| compound | system | theory | remark | net GPC (Ru, 400 °C) [atoms/nm²] |
|---|---|---|---|---|
| thermal ALD of Ru on Ru(0001) using Ru(PF3)5 and O3 | doses: 10 Pa for 2 s then 100 Pa for 10 s, with 5 s purges | a mean-field microkinetic model on optB88-vdW//rev-vdW-DF2 (worse than guessing on published processes) | this model missed its lab check; self-limited growth | 1.2 |